DFT results

[r2SCAN] Hg8Sb3O4F15 (P-1): volume = 19.1 Å3/atom
[Boltzmann equation in PET-MAD, on a structure that the potential relaxed and DFT didn't] CuInSi₂P₄ (I-4, no. 82), temperature: 300: coherence (tunnelling) conductivity normalised to total κL at room temperature (BTE, MLIP force constants) = 0.0 %, MLIP-BTE ratio of four-phonon to total scattering for heat-conducting modes at room temperature = 9 %, phonon MFP at 50% of cumulative κL at room temperature from the Boltzmann transport equation with an MLIP = 291.1 nm
[r2SCAN+rVV10] lead bromide iodide (P2₁/m, no. 11): mass per unit volume = 6.29 g cm⁻³, cohesive energy = 2.88 eV per atom
[r2SCAN] LaIr₂GeSi (I4mm, no. 107): mass per unit volume = 11.40 g cm⁻³, E_compound − E_competing phases = -3 meV atom⁻¹, cohesive energy = 6.35 eV per atom, total density of states (TDOS) at EF = 0.31 per eV per atom
[r2SCAN+rVV10] lead iodide (Pbcn, no. 60): total magnetic moment per atom = 0.00 μ_B/atom
[r2SCAN] Na₂HgO₂ (sodium mercury oxide) (I4/mmm, no. 139): dn_avg/dP = 10.84 10⁻³ per GPa, maximum stress-optic coefficient = 11.96 per TPa, largest longitudinal-mode acousto-optic figure of merit = 14.1 10⁻¹⁵ s³/kg
[r2SCAN] SmCo2C2 (I4/mmm) (remark: 4f moments left out): total magnetic moment per atom = 0.00 μ_B/atom
[r2SCAN+rVV10, from the optical spectrum] Na3Sn2Bi (P4/mmm): conduction-electron plasma energy = 7.45 eV
[r2SCAN] Rb₂TlI₂Br (P-3m1, no. 164): calculated bandgap energy = 3.61 eV
[PBEsol with the coupling to phonons] Li-Mg-Zr compound LiMg₂Zr (P-6m2, no. 187): electronic specific heat coefficient γ = 8.85 mJ/(mol K²)
[r2SCAN+rVV10] chloromagnesite (magnesium chloride): mass per unit volume = 2.38 g cm⁻³, E_compound − E_competing phases = -1063 meV atom⁻¹, cohesive energy = 3.71 eV per atom [lab value: density = 2.325 g/cm³ (298 K), cohesive energy = 256.9 kcal/mol, or 3.713 eV per atom]
[r2SCAN+rVV10] RhTeCl (Pmmn, no. 59): mass per unit volume = 6.33 g cm⁻³, E_compound − E_competing phases = 56 meV atom⁻¹, cohesive energy = 3.86 eV per atom, total density of states (TDOS) at EF = 0.20 per eV per atom
[HSE06] Ba₄O₃(O₂) (Pm, no. 6): calculated min. direct gap = 3.61 eV
[r2SCAN+rVV10 with independent particles and HSE06's gap, at 589 nm] Si₁₀N₁₃ (P-6, no. 174): birefringence at 589 nm (if below the direct band gap) = 0.009, index of refraction at λ = 589 nm (if hν is below the direct bandgap) = 2.04
[r2SCAN] Al4ZrN5 (R3m): total magnetic moment per atom = 0.00 μ_B/atom
[r2SCAN+rVV10] HfGe₂Te₄Se (Cmcm, no. 63): heat of formation = -0.45 eV per atom